reaction Al(iPr-amd)Cl2* → Al(iPr-amd)Cl* + Cl* on Al/Cu-terminated θ-CuAl2(101), iPr-amd: N,N'-diisopropylacetamidinate by RPBE//rev-vdW-DF2 (remark: the reactant is unbound in this method, so this means little) -> activation energy from the adsorbed reactant 0.10 eV